Simulation summary

Ta2Ga in I4/mcm
functional: r2SCAN
formation energy: -0.3 eV atom⁻¹

ZnSnAs₂(110) [I-42d]/MgF₂(101) [P4₂/mnm] junction, coincidence cell 2
functional: r2SCAN+rVV10
work of separation: 0.272 J m⁻²
shortest film–substrate distance: 2.29 angstrom
interface dipole: -0.0438 eV

LaSn₃(100) [Pm-3m] on top of SnO₂(100) [P4₂/mnm]
functional: r2SCAN+rVV10 with HSE06 band edges
remark: this method failed a lab check: a barrier's change between two metals on one substrate
φBn: -0.669 eV
φBp: 3.52 eV

MgF₂(101) [P4₂/mnm]/La₂Si₂O₇(001) [P2₁/c] junction
functional: r2SCAN+rVV10
work of separation: 1.17 J m⁻²
shortest film–substrate distance: 1.99 angstrom
interface dipole: 0.981 eV

AlSb(110) [F-43m]/In₄Te₃(010) [Pnnm] junction
functional: r2SCAN+rVV10
work of separation: 0.485 J m⁻²
shortest film–substrate distance: 2.66 angstrom
interface dipole: 0.189 eV

GaN(110) [F-43m] on an AgInSe₂(101) [I-42d] substrate
functional: r2SCAN+rVV10 with HSE06 band edges
Ev(GaN) - Ev(AgInSe₂): -0.810 eV
Ec(GaN) - Ec(AgInSe₂): 1.31 eV

SnSe(010) [Cmcm] on a SiC(100) [F-43m] substrate, coincidence cell 2
functional: r2SCAN+rVV10 with HSE06 band edges
Ev(SnSe) - Ev(SiC): 1.19 eV
Ec(SnSe) - Ec(SiC): -0.540 eV

Fm-3m Rh(111) on I4/mmm WSi2(110), fit 2
functional: r2SCAN+rVV10
work of separation: 5.34 J m⁻²
shortest film–substrate distance: 2.53 angstrom
contact potential difference: 0.959 eV

Mn on amorphous Al2O3
functional: r2SCAN
remark: a learned potential made the glass
Φm of the separated electrode: 4.25 eV
work per unit area to separate the interface without relaxation: 2.23 J m⁻²

Au(111) on WO3(−101) (monoclinic tungsten trioxide structure)
functional: r2SCAN+rVV10
remark: this method failed a lab check: a work of adhesion's change between two substrates
work of separation: 0.390 J m⁻²
Wad (capped at 2γ_metal): 0.390 J m⁻²
wetting angle: 133 °

Mg₂Ge(111) [Fm-3m]/YOF(0001) [R-3m] junction
functional: r2SCAN+rVV10
work of separation: 0.441 J m⁻²
shortest film–substrate distance: 2.13 angstrom
interface dipole: 1.16 eV

Sc2CoCuSn2 in Pmc21
functional: r2SCAN
largest site-resolved magnetic moment: 1.49 Bohr magnetons
magnetisation μ0M: 0.00 T
magnitude of the spin polarization at the Fermi level: 0.00 %
min(E_non-FM) − EFM: -59 meV per magnetic atom